First-principles data

At the ωB97X-D3(BJ) level, the reactant complex of the gas-phase protolysis V(N(CH3)2)4 + CH3OH → V(N(CH3)2)3(CH3O) + HN(CH3)2 (2S+1 = 2) shows a V–N distance (bond broken in the reaction) of 1.89 Å, a MBO of the V–N bond that breaks in the reaction of 0.82, a H–O distance (bond broken in the reaction) of 0.98 Å, a MBO of the H–O bond that breaks in the reaction of 0.91, a distance between the V and O atoms that become bonded in the reaction of 3.90 Å and a Mayer bond order of the new V–O bond made by the reaction of 0.02.